Calculated properties

| crystal | space group | system | method | result | experiment |
|---|---|---|---|---|---|
| cadmium diphosphide (CdP$_{2}$) | Pna2$_{1}$ | - | DFT-HSE06 | lowest optical phonon at the zone centre (negative if imaginary) 59.74 cm⁻¹ | - |
| Ag2 Cd1 Pb1 S2 Se2 | Fmm2 | - | PET-OMAD-S (machine-learned potential) | lowest optical phonon at the zone centre (negative if imaginary) 27.11 cm⁻¹ | - |
| Cd5 Se2 Te3 | I$\bar{4}$m2 | - | DFT-r2SCAN | lowest optical phonon at the zone centre (negative if imaginary) 29.64 cm⁻¹; mean lattice thermal conductivity at 300 K 3.900 W/(m K); lattice thermal conductivity across the c axis at 300 K 4.169 W/(m K); mean lattice thermal conductivity at 300 K with a single isotope of each element 3.943 W/(m K) | - |
| Al2 N1 P1 | Pmc2$_{1}$ | -3% biaxial strain in the (010) plane | DFT-r2SCAN | lowest optical phonon at the zone centre (negative if imaginary) 144.2 cm⁻¹; mean lattice thermal conductivity at 300 K 66.47 W/(m K); mean lattice thermal conductivity at 300 K with a single isotope of each element 66.48 W/(m K) | - |
| TiMoN | Imma | - | DFT-PBEsol | lowest optical phonon at the zone centre (negative if imaginary) 129.9 cm⁻¹; electron-phonon coupling constant λ 0.609; electrons' mean free path at 300 K 3.092 nm | - |
| Ir1 Pt10 Rh1 | C2/m | - | DFT-PBEsol | lowest optical phonon at the zone centre (negative if imaginary) 84.73 cm⁻¹ | - |
| F6 Ga1 Rh1 | R$\bar{3}$ | - | PET-MAD-S 1.6+D3(BJ) (machine-learned potential) | lowest optical phonon at the zone centre (negative if imaginary) 176.2 cm⁻¹ | - |
| Ga4 Ge1 Sb2 Se1 | I$\bar{4}$2m | - | DFT-r2SCAN | lowest optical phonon at the zone centre (negative if imaginary) 61.97 cm⁻¹ | - |
| ilmenite zinc tin trioxide | - | +1.2% uniaxial strain along [0001] | WC | lowest optical phonon at the zone centre (negative if imaginary) 121.7 cm⁻¹ | - |
| delta′-niobium mononitride | - | +1.6% uniaxial strain along [0001], other dimensions held | SevenNet-l3i5 (machine-learned potential) | lowest optical phonon at the zone centre (negative if imaginary) 157.1 cm⁻¹ | - |
| Ge6 Si3 Sn1 | Cm | at 8 GPa | DFT-PBEsol | lowest optical phonon at the zone centre (negative if imaginary) 43.46 cm⁻¹ | - |
| 8H-carborundum | - | - | DFT-PBEsol | lowest optical phonon at the zone centre (negative if imaginary) 109.7 cm⁻¹; mean lattice thermal conductivity at 300 K 349.6 W/(m K); lattice thermal conductivity across the c axis at 300 K 392.8 W/(m K); lattice thermal conductivity along the c axis at 300 K 263.2 W/(m K); mean lattice thermal conductivity at 300 K with a single isotope of each element 395.4 W/(m K) | SiC (4H, P63mc): thermal conductivity 4.9 W/(cm K) (298 K, high purity); SiC (6H, P63mc): thermal conductivity 273 W/(m K) (single crystal, along c, 300 K, semi-insulating); SiC (hexagonal α, P63mc): thermal conductivity 490 W/(m K) (single crystal, in the basal plane, 298 K) |